First-principles data

Q: What does r²SCAN+U+rVV10 give for NdCrO3 in Pnma?
A: The heat of formation is -3.18 eV per atom.

Task: estimate the r²SCAN result for lanthanum zinc nitride (La₄Zn₂N) in C2/m, #12.
Answer: heat of formation -0.61 eV per atom

Task: estimate the r²SCAN+rVV10 result for vanadium selenide (VSe₅) in Cmcm, #63.
Answer: heat of formation -0.42 eV per atom

Q: What does r²SCAN+rVV10 give for Y₂TeSe₂ in Immm, #71?
A: The heat of formation is -2.01 eV per atom.